{"formula": "clean copper (110) surface", "case": "ordered monolayer of the thiol C8H18S (R-SH → RS* + ½ H2, R = octyl), molecular coverage 3.72 nm⁻², 1 per periodic cell", "xc": "optB88-vdW on rev-vdW-DF2 geometries", "remark": "this kind of calculation missed its lab check; without the metal adatoms that real thiolates bind; such changes were mostly too negative; noisy by about 0.05 eV; a thicker slab binds a little more weakly", "WF shift vs. uncoated substrate [eV]": -0.61}
{"formula": "bare rutile SnO2(110)", "case": "ordered monolayer of the sulfonic acid C18H38O3S (R-SO3H → RSO3* + H*, R = octadecyl, H* on a surface anion), 3.11 molecules per nm², 2 per cell", "xc": "BEEF-vdW on rev-vdW-DF2 geometries", "remark": "this kind of calculation missed its lab check; sensitive to the slab's thickness; such changes were mostly too negative", "work function change upon coating (vacuum level shift, no band bending) [eV]": -1.19}
{"formula": "bare monoclinic ZrO2(001)", "case": "ordered monolayer of the carboxylic acid C19H38O2 (R-COOH → RCOO* + H*, R = octadecyl, H* on a surface anion), 3.73 molecules per nm², 1 per cell", "xc": "BEEF-vdW on rev-vdW-DF2 geometries", "remark": "this kind of calculation missed its lab check; such changes were mostly too negative; the surface may rebuild to a lower form; includes a rearrangement of the surface", "work function change upon coating (vacuum level shift, no band bending) [eV]": -1.46}
{"formula": "bare Al(111)", "case": "ordered monolayer of the thiol C12H10S (R-SH → RS* + ½ H2, R = biphenyl-4-yl), 3.63 molecules per nm², 1 per cell", "xc": "optB88-vdW on rev-vdW-DF2 geometries", "remark": "this kind of calculation missed its lab check; such changes were mostly too negative; noisy by about 0.05 eV; a thicker slab binds a little more weakly", "WF shift vs. uncoated substrate [eV]": -0.53}
{"formula": "bare Nb(110)", "case": "ordered monolayer of the carboxylic acid C11H5F17O2 (R-COOH → RCOO* + ½ H2, R = 1H,1H,2H,2H-perfluorodecyl), 3.26 molecules per nm², 1 per cell", "xc": "optB88-vdW on rev-vdW-DF2 geometries", "remark": "this kind of calculation missed its lab check; such changes were mostly too negative; noisy by about 0.05 eV; a carboxylate has bent over, and binds through its carbon too", "WF shift vs. uncoated substrate [eV]": 0.76}
{"formula": "bare Ir(111)", "case": "ordered monolayer of the thiol C11H22S (R-SH → RS* + ½ H2, R = undec-10-enyl), 3.93 molecules per nm², 1 per cell", "xc": "rev-vdW-DF2", "remark": "this kind of calculation missed its lab check; such changes were mostly too negative", "WF shift vs. uncoated substrate [eV]": -1.70}
{"formula": "clean rhenium (0001) surface", "case": "ordered monolayer of the thiol C6H6S (R-SH → RS* + ½ H2, R = phenyl), molecular coverage 4.36 nm⁻², 2 per periodic cell", "xc": "BEEF-vdW on rev-vdW-DF2 geometries", "remark": "this kind of calculation missed its lab check; such changes were mostly too negative", "WF shift vs. uncoated substrate [eV]": -1.56}
{"formula": "clean ruthenium (10-10) surface", "case": "ordered monolayer of the carboxylic acid C9H18O2 (R-COOH → RCOO* + ½ H2, R = octyl), molecular coverage 3.49 nm⁻², 2 per periodic cell", "xc": "rev-vdW-DF2", "remark": "this kind of calculation missed its lab check; such changes were mostly too negative", "WF shift vs. uncoated substrate [eV]": -1.23}
{"formula": "wurtzite ZnO, clean (10-10) surface", "case": "ordered monolayer of the carboxylic acid C5H10O2 (R-COOH → RCOO* + H*, R = butyl, H* on a surface anion), molecular coverage 2.98 nm⁻², 1 per periodic cell", "xc": "optB88-vdW on rev-vdW-DF2 geometries", "remark": "this kind of calculation missed its lab check; such changes were mostly too negative", "work function change upon coating (vacuum level shift, no band bending) [eV]": -0.82}
{"formula": "clean gold (111) surface", "case": "ordered monolayer of the phosphonic acid C6H7O3P (R-PO(OH)2 → RPO3* + H2, R = phenyl), molecular coverage 3.92 nm⁻², 2 per periodic cell", "xc": "optB88-vdW on rev-vdW-DF2 geometries", "remark": "this kind of calculation missed its lab check; such changes were mostly too negative; noisy by about 0.05 eV; without the herringbone reconstruction", "WF shift vs. uncoated substrate [eV]": -0.17}
{"formula": "uncoated rutile-phase GeO2(110)", "case": "ordered monolayer of the carboxylic acid C7H6O2 (R-COOH → RCOO* + H*, R = phenyl, H* on a surface anion), molecular coverage 3.74 nm⁻², 2 per periodic cell", "xc": "rev-vdW-DF2", "remark": "this kind of calculation missed its lab check; sensitive to the slab's thickness; such changes were mostly too negative", "work function change upon coating (vacuum level shift, no band bending) [eV]": -2.81}
{"formula": "bare AlN(10-10)", "case": "ordered monolayer of the amine C6H7N (R-NH2 → RNH2*, R = phenyl), 3.24 molecules per nm², 1 per cell", "xc": "r²SCAN+rVV10 on rev-vdW-DF2 geometries", "remark": "this kind of calculation missed its lab check; such changes were mostly too negative; protons moved, so the layer isn't quite the equation's product", "work function change upon coating (vacuum level shift, no band bending) [eV]": -0.78}